Computed values

HSEsol predicts that the Au2Mg8Pd(001) surface (Immm) (6.2 Å film) has a work function of 3.87 eV.
DFT-PBEsol predicts that Ag2ClF2 (Fddd) has a lowest optical phonon at the zone centre (negative if imaginary) of -31.53 cm⁻¹.
MACE-MPA-0 (machine-learned potential) gives Mg on the Ag site in AgAlCu5Pt (R3m) (1 in 4) a substitution energy of -1.19 eV.
HSE06+D3(BJ) predicts that Gd on the Y site in OSe2SnY (Cmme) (1 in 6) has a density of states within about 0.4 eV of the Fermi level of 0.131 states/eV per atom, a spin polarisation near the Fermi level of 0.01 %, a net spin moment of the cell of 7 μB and a largest spin moment on one atom of 6.942 μB.
DFT-r2SCAN predicts that the Al3Fe8(10-11) surface (R-3m) (10.3 Å film) has a density of states within about 0.2 eV of the Fermi level of 0.637 states/eV per atom, a spin polarisation near the Fermi level of -45.34 % and a largest spin moment on one atom of 2.860 μB.
PET-OMat-S (machine-learned potential) gives CuMoNi3Ru3 (Pmm2) a shear modulus (Hill average) of 87.35 GPa, a Young's modulus (Hill average) of 231.1 GPa, a highest zone-centre vibration of the computed cell of 265.2 cm⁻¹, an energy of mixing from MoRu4Ni3 and MoCu4Ni3 in the Pmm2 structure of -16.87 meV/atom, a Poisson's ratio (Hill average) of 0.323 and a longitudinal speed of sound in a polycrystal of 5.683 km/s.
DFT-r2SCAN gives Sn substituting for Al (10-fold site) in NiAl5 (I4/mcm) (1 in 40) a lattice constant a of 6.188 Å, a lattice constant c of 9.831 Å, a mean distance from the doped site to its 10 nearest neighbours of 2.774 Å and a change in volume per atom of 1.377 %.
DFT-HSE06 predicts that the (110) surface of V2RhPd2 (I4/mmm) (7.6 Å film) has a theoretical band gap of 0.00 eV.
HSEsol gives the (100) surface of ScAlTa2O8 (Cmmm) (9.7 Å film) (remark: doubtful: it includes the strain energy of another functional's geometry) a surface energy of 2.57 J/m2.
SCAN+rVV10 predicts that Ta on the Nb site in NbO5V (Pnma) (1 in 4) has a theoretical widest gap near the Fermi level of 2.355 eV and a theoretical gap between filled and empty levels of 2.355 eV.
DFT-r2SCAN predicts that Co3Fe (I4/mmm) has a lowest optical phonon at the zone centre (negative if imaginary) of 150.4 cm⁻¹.
DFT-r2SCAN predicts that the BaGeIr(100) surface (P4/nmm) (4.2 Å film) (remark: doubtful) has a density of states within about 0.2 eV of the Fermi level of 0.875 states/eV per atom.